rhombohedral Sn2LiP2 (space group R-3m) by rev-vdW-DF2 => density 4.59 g/cm³, energy above competing phases 10 meV/atom, states at Fermi level 0.22 per eV per atom
tetragonal Be2Pt4Ni3V3 (space group I-4m2) by DFT-r2SCAN => density 12.33 g/cm³, cohesive energy 5.24 eV/atom, states at Fermi level 0.58 per eV per atom
LiCuCdBr4 (space group I-4) by DFT-PBE => density 4.03 g/cm³, energy above competing phases 11 meV/atom, cohesive energy 2.51 eV/atom
rhombohedral CrCsO3Cl (space group R3m) by DFT-PBE => density 2.39 g/cm³, cohesive energy 4.38 eV/atom
BaMgPH (space group P4/nmm) by DFT-r2SCAN => density 3.63 g/cm³, energy above competing phases -26 meV/atom, cohesive energy 3.34 eV/atom
monoclinic AgHF4 (space group C2/m) by DFT-r2SCAN => density 4.32 g/cm³, energy above competing phases 36 meV/atom, cohesive energy 2.74 eV/atom
hexagonal Al3Pd2Sc (space group P6/mmm) by DFT-r2SCAN => density 5.60 g/cm³, energy above competing phases 34 meV/atom, cohesive energy 4.65 eV/atom, states at Fermi level 0.35 per eV per atom
hexagonal ZnTe (space group P6_3mc) by DFT-r2SCAN => density 5.61 g/cm³, energy above competing phases 6 meV/atom, cohesive energy 2.43 eV/atom [measured: ZnTe (F-43m): cohesive energy = 106.3 kcal/mol; ZnTe (zincblende, F-43m): density = 5.64 g/cm³]
orthorhombic TiCs2O3 (space group Cmcm) by DFT-PBE => density 4.14 g/cm³, energy above competing phases 8 meV/atom, cohesive energy 5.08 eV/atom
CrZrF6 (space group I4/mmm) by r2SCAN+U => density 3.06 g/cm³, energy above competing phases 37 meV/atom
orthorhombic Fe2RbCl2F5 (space group Cmcm) by r2SCAN+rVV10 => density 3.38 g/cm³, cohesive energy 4.11 eV/atom
orthorhombic Hg6S3F2 (space group Fmm2) by r2SCAN+D4 => density 8.79 g/cm³, energy above competing phases 49 meV/atom
tetragonal SnLi8Si (space group I4_1/a) by DFT-r2SCAN => density 2.00 g/cm³, energy above competing phases 25 meV/atom, cohesive energy 2.35 eV/atom, states at Fermi level 0.13 per eV per atom
CsKRuO4 (space group C2) by DFT-r2SCAN => density 3.95 g/cm³, cohesive energy 4.21 eV/atom
tetragonal Ir2LaGe2 (space group I4/mmm) by DFT-r2SCAN => density 11.86 g/cm³, energy above competing phases 10 meV/atom, cohesive energy 6.05 eV/atom, states at Fermi level 0.31 per eV per atom
PdCu3N (space group Pm-3m) by DFT-r2SCAN => density 9.10 g/cm³, energy above competing phases 128 meV/atom, cohesive energy 4.07 eV/atom, states at Fermi level 0.058 per eV per atom